MnCo5Ga4 (P4/mmm), (110)-oriented surface, 4.0 Å thick film | DFT-r2SCAN (remark: doubtful) | surface energy σ 1.61 J/m²